| crystal | case | method | remark | specific resistance added to the clean boundary's [fΩ m²] | specific resistance [fΩ m²] | mean electron reflection probability [%] | Landauer conductance per area [×10¹⁵ S/m²] |
|---|---|---|---|---|---|---|---|
| N at the Σ9 symmetric tilt GB in bcc Mo with boundary plane (221) and tilt axis [1-10] | interstitial site, solute coverage 3.36 atoms/nm² | PBEsol + Landauer transport | the same calculation in r2SCAN missed its lab check on pure metals' clean boundaries; may not be converged | 0.224 | 1.07 | 57.0 | 0.5323 |
| W solute at the (20-21)[1-210] STGB in hcp Ru | substitutional solute on the Ru site, 1.39 atoms nm⁻² | r2SCAN + Landauer transport | this method missed its lab check on pure metals' clean boundaries; may not be converged | 0.057 | 0.524 | 44.0 | 0.8407 |